Simulation summary

Formula & Space group & System & Theory & Strain-induced change in total energy [meV per atom] & Mean in-plane stress (negative in compression) [GPa] \\
\hline
In$_{2}$GaAlO$_{6}$ & R3, No. 146 & -1.5% isotropic strain within the (0001) plane & SevenNet-0 (machine-learned potential) & 5.791 & -5.646 \\